TlHI<sub>2</sub> (I4/mcm) by PBEsol -> E<sub>form</sub> -0.5 eV/atom
Cs2PdSe2 (Immm) by r²SCAN -> E<sub>form</sub> -1.1 eV/atom